Compound, Space group, System, Theory, Result
FeNiB₂, "Amm2, orthorhombic", -, DFT (PBE), density of states within about 0.2 eV of the Fermi level 0.383 states/eV per atom; mean Fermi velocity 3.472 10⁵ m/s; spin polarisation near the Fermi level 10.09 %; largest spin moment on one atom 1.208 μB
TiTaW₂N₄, "P2/m, monoclinic", at a pressure of 2.5 GPa, DFT (PBE), volume 10.2 Å³/atom
Ruddlesden-Popper Sr₂ZrO₄, -, at a pressure of 4 GPa, PET-MAD-S 1.6 (machine-learned potential), volume 15.0 Å³/atom
LiAuCl₂, "P4/mmm, tetragonal", -, DFT (PBEsol), lowest optical phonon at the zone centre (negative if imaginary) -131.5 cm⁻¹